{"formula": "NbNi5", "sg": "F-43m", "xc": "hybrid DFT (HSE06)", "density of states within about 0.4 eV of the Fermi energy [states/eV per atom]": 0.472}